DFT results

Crystal; Case; Functional; Remark; Zero-phonon line for electron capture in charge state 0 [eV]; E_rel (e⁻ capture at q = 0) [eV]; Average phonon energy ⟨ħω⟩ for electron trapping at a defect of charge 0 [meV]; Huang–Rhys factor (lower bound) for electron capture in the 0 charge state; Classical barrier for nonradiative electron capture in the 0 charge state [eV]; Emission bandwidth at 300 K for electron capture by a center of charge 0 [eV]
zircon-type HfSiO4; Mn substitutional on Si (MnSi); r2SCAN with HSE06 band edges; this method missed its lab check on levels; 3.84; 1.40; 79; 17.8; 1.06; 0.82